| Formula | System | Theory | Remark | Result |
|---|---|---|---|---|
| bare W(110) | reaction [C4H9S]* + Hf(MeCp)2Me(OMe) → Me* + [C4H9S]Hf(MeCp)2(OMe) (Hf(MeCp)2Me(OMe) = methoxo(methyl)bis(methylcyclopentadienyl)hafnium) at a full inhibitor layer of butanethiol (bound by BuSH → C4H9S* + ½ H2; 6.1 per nm²), 1.48 nm² cell | optB88-vdW//r2SCAN+rVV10 | not checked against measurements; an inhibitor lifts off the surface, over an unknown barrier; from a constrained structure, not a true saddle | transition-state energy referenced to the reactants at infinite separation 8.28 eV; energy barrier with respect to the adsorbed state 9.04 eV |
| bare (0001) face of ruthenium | reaction Hf(NMe2)4 → C8H23HfN4* + H* (by C-H scission; Hf(NMe2)4 = tetrakis(dimethylamido)hafnium) at a full inhibitor layer of 1-hexene (bound by BuCHCH2 → C6H11* + ½ H2; 4.4 per nm²), in-plane cell area 1.57 nm² | rev-vdW-DF2//r2SCAN+rVV10 | not checked against measurements; the inhibitors move aside, over an unknown barrier | transition-state energy referenced to the reactants at infinite separation 2.21 eV; energy barrier with respect to the adsorbed state 2.79 eV; shift of the transition-state energy by the inhibitor, inhibited less uninhibited surface, each at its best site 5.04 eV; reaction energy to the adsorbed products, relative to the separated reactants 1.52 eV |
| a-HfO2 with a surface OH coverage of 6.7 per nm² | reaction O-H* + Hf(NMe2)4 → O-Hf(NMe2)3* + HNMe2 (Hf(NMe2)4 = tetrakis(dimethylamido)hafnium) at a full inhibitor layer of butyltrihydroxysilane (bound by Si(nBu)(OH)3 + OH* → SiC4H11O3* + H2O; 4.2 per nm²), in-plane cell area 1.19 nm² | optB88-vdW//r2SCAN+rVV10 | not checked against measurements; from a constrained structure, not a true saddle; one patch of a glass that a learned potential made; other bonds change too; the reference layer relaxed to a lower form | transition-state energy referenced to the reactants at infinite separation 5.19 eV; energy barrier with respect to the adsorbed state 6.19 eV; shift of the transition-state energy by the inhibitor, inhibited less uninhibited surface, each at its best site 7.21 eV |
| bare (111) face of copper | reaction [C4H9S]* + AlEt3 → Et* + [C4H9S]AlEt2 (AlEt3 = triethylaluminium) at a full inhibitor layer of butanethiol (bound by BuSH → C4H9S* + ½ H2; 6.1 per nm²), in-plane cell area 1.48 nm² | r2SCAN+rVV10 | not checked against measurements; a higher saddle may lie on the way; a surface atom is drawn up, over an unknown barrier; an inhibitor lifts off the surface, over an unknown barrier; an unconfirmed saddle | transition-state energy referenced to the reactants at infinite separation 1.72 eV; energy barrier with respect to the adsorbed state 2.21 eV |
| a-SiO2 with a surface OH coverage of 4.1 per nm² | reaction O-[C3H9Si]* + Mn(iPr-amd)2 → O-Mn(iPr-amd)* + [C3H9Si]iPr-amd (Mn(iPr-amd)2 = bis(N,N'-diisopropylacetamidinato)manganese) at a full inhibitor layer of (dimethylamino)trimethylsilane (bound by SiMe3(NMe2) + H* → SiC3H9* + C2H7N; 2.8 per nm²), less one molecule per cell,, in-plane cell area 1.45 nm² | r2SCAN+rVV10 | not checked against measurements; a higher saddle may lie on the way; an unconfirmed saddle; one patch of a glass that a learned potential made; the slab has a lower form | transition-state energy referenced to the reactants at infinite separation 2.05 eV |
| TiN (100), bare | reaction [C2H5S]* + Mo(CO)6 → [C2H5S]Mo(CO)5* + CO at a full inhibitor layer of ethanethiol (bound by EtSH → C2H5S* + ½ H2; 5.0 per nm²), in-plane cell area 1.78 nm² | r2SCAN+rVV10 | not checked against measurements; an unconfirmed saddle; other bonds change too | transition-state energy referenced to the reactants at infinite separation 1.09 eV |